Simulation summary

Within rev-vdW-DF2, the splitting of surface-bound NH into adsorbed hydrogen and nitrogen atoms on Al-terminated NiAl(100) (remark: not checked against measurements) is found to have a reaction energy with each species adsorbed separately of -0.27 eV.
A C atom (in C2H6N; bonded to 3 H and N; one of 2 alike) of the adsorbed product of the step Ta(NMe2)5 → Ta(NMe2)4* + NMe2* on HfO₂(1̄11) (monoclinic, clean surface) (at a coverage of 0.76/nm²) was studied in HSE06 ΔSCF on r2SCAN+rVV10 geometries (remark: not checked against measurements; the product may have lower forms), where its C 1s XPS binding-energy shift relative to C bonded to 3 H and N in gas-phase pentakis(dimethylamino)tantalum equals -0.60 eV.
Within r2SCAN+rVV10, the etch step CH3F(g) → CH3 (on 1 P) + F (on 1 In) (CH3F breaking its C-F bond) on adsorbate-free InP(110) (1.47 nm² supercell) is found to have a transition-state Bader charge of the reacting In atom of 1.11 e, a transition-state Bader charge of the reacting C atom of 0.14 e and a transition-state Bader charge of the reacting F atom of -0.66 e.
Within r2SCAN molecular dynamics, a primary knock-on antimony atom in Sb₂Te₃ (tetradymite structure, 6 bonded Te neighbours, 140-atom simulation cell, 0 K, lattice from r2SCAN+rVV10, PKA velocity along [-0.07 1 -0.93 -0.04], misaligned 44° from the nearest bond direction, straight-line closest approach 2.0 Å to the Sb atom 3.8 Å downstream) is found to have a peak kinetic energy of any non-PKA atom (6.91 eV recoil) of 1.4 eV, a peak kinetic energy of any non-PKA atom (8.29 eV recoil) of 1.6 eV, a peak kinetic energy of any non-PKA atom (9.09 eV recoil) of 1.7 eV and a peak kinetic energy of any non-PKA atom (9.95 eV recoil) of 1.8 eV.
Within rev-vdW-DF2, the band of the symmetric Si-Cl stretch of Cl bonded to Si (mixed with the skeletal bend at Si bonded to two Cl, O and Si; the 3rd highest in wavenumber of 3 such; one mode per cell) at the reacting site before the step O-Si(SiCl3)Cl2* + H2O → O-Si(SiCl3)Cl(OH)* + HCl (earlier: Si2Cl6 binds at O-H and loses Cl as HCl; SiCl3 = trichlorosilyl) on amorphous InGaZnO₄ with 6.9 OH/nm² (1.2 nm² surface cell) (remark: not checked against measurements; one small patch, and a learned potential made the glass) is found to have an infrared intensity per cell for polarization perpendicular to the surface of 9.0 km/mol.
Within TASK on r2SCAN+rVV10 geometries, 2H-MoSe2 (P63/mmc) with Ti on 4.17% of the Mo sites (6.7×10²⁰ cm⁻³) (bulk layered crystal, periodic array of neutral dopants, at the undoped r2SCAN+rVV10 lattice, no spin-orbit coupling) (remark: not checked against measurements; its carriers are neither clearly free nor bound; the valence band edge is ill-defined) is found to have a ΔE on doping of the lowest split VBM level of -0.515 eV, a spectral weight w of the lowest-lying state split from the VB edge of 13 %, a shift of the second-lowest VBM sublevel (doped − undoped) of 0.145 eV and a Bloch spectral weight of the second level of the split VBM in order of increasing energy of 85 %.
Within rev-vdW-DF2, the band of the skeletal bend at CH bonded to two C and Ru (mixed with the skeletal bend at Ru bonded to five C and three Ru; bend of CH bonded to two C and Ru; the highest in wavenumber of 3 such; 2 modes per cell) at the reacting site after the step RuCp2 → Ru(C5H5)* + C5H5* on bare Ru(0001) surface (1.0 nm² surface cell) (remark: not checked against measurements; the product may have lower forms) is found to have an infrared intensity per cell for polarization perpendicular to the surface of 0.2 km/mol.
Within PBEsol on r2SCAN geometries, a Ge dopant on a Ta site in AlCTa₂ [P6₃/mmc] (remark: not checked against measurements) is found to have a heat of solution of germanium (references: bulk Ge and bulk Ta) of 4.07 eV.